First-principles data

| crystal | symmetry | case | functional | remark | relative volume change [%] |
|---|---|---|---|---|---|
| hexagonal Y₂ScAlO₆ | P-6m2 | pressure: 9 GPa | PBEsol | - | -4.643 |
| hexagonal Cd₂Bi | P6₃/mmc | pressure: 3 GPa | PBE | - | -5.850 |
| trigonal Cu₂MgSnS₄ | P-3m1 | pressure: 6 GPa | PBE | - | -11.94 |
| Sr2TiMnO6 | P4/mmm | at 4 GPa | PBEsol | not the ground state | -2.037 |
| tetragonal Sn₂HfRuO₆ | P4/mmm | pressure: 16 GPa | PBEsol | - | -6.978 |
| HfZr2TiO8 | P-42m | at 7.5 GPa | PBEsol | - | -3.000 |
| rhombohedral B₆P | R-3m | pressure: 3 GPa | PBE | - | -1.460 |
| Ca2TiCrO6 | P4/mmm | at 8 GPa | PBE | - | -4.027 |
| tetragonal PbHfO₂S | P4/mmm | pressure: 12 GPa | PBE | - | -8.445 |
| tetragonal TlReS₄ | I4₁/amd | pressure: 1 GPa | PBE | - | -6.033 |
| Ti₂CS MAX phase | - | pressure: 8 GPa | PBE | - | -4.027 |
| hexagonal MnNBr | P-6m2 | pressure: 1 GPa | rVV10 | not the ground state | -2.755 |
| trigonal WHfS₃Te | P3m1 | pressure: 1.5 GPa | r2SCAN+D3(BJ) | - | -3.498 |
| tetragonal PbTi₂SnO₆ | P4/mmm | pressure: 3 GPa | PBEsol | - | -1.499 |
| tetragonal ZrTiSe₄ | P-4m2 | pressure: 1 GPa | PBEsol | - | -1.126 |
| tetragonal HfZr₃S₈ | P-42m | pressure: 3 GPa | PBE | - | -2.826 |
| trigonal Ti₂YScO₆ | P3m1 | pressure: 3 GPa | PBE | - | -2.051 |
| tetragonal Pd₃Bi₂AlI₂ | I-4m2 | pressure: 3 GPa | PBE+D3(BJ) | - | -5.223 |
| tetragonal BiSbO₄ | I4₁/a | pressure: 2.5 GPa | PBE | - | -2.127 |
| rhombohedral NaYF₄ | R-3m | pressure: 7.5 GPa | LDA | - | -9.033 |
| Sr2HfTiO6 | P4/mmm | at 5 GPa | PBE | - | -2.854 |
| hexagonal Pd₂TeSe | P-6m2 | pressure: 2 GPa | PBEsol | - | -2.537 |
| rhombohedral GeHfCSn | R3m | pressure: 3 GPa | PBEsol | - | -3.068 |
| YCd4SbO4 | P4/mmm | at 7.5 GPa | PBE | - | -7.957 |
| trigonal GeC₄Si₃ | P3m1 | pressure: 5 GPa | PBE | - | -2.458 |
| Pb2HfTiO6 | P4/mmm | at 15 GPa | PBEsol | - | -6.765 |
| rhombohedral Zr₃Mo₃GaSn | R3 | pressure: 3 GPa | PBEsol | - | -1.803 |
| tetragonal YNbO₄ | P-4m2 | pressure: 8 GPa | PBEsol | - | -3.982 |
| L10 MnGa | P4/mmm | pressure: 3 GPa | PBE | - | -2.042 |
| 1T-TiSe₂ | - | pressure: 1.5 GPa | PBE+D3(BJ) | - | -3.084 |
| tetragonal CdAuSb | P4/nmm | pressure: 1 GPa | LDA | - | -1.308 |
| GeSiC2 | P-6m2 | at 6 GPa | rev-vdW-DF2 | - | -12.69 |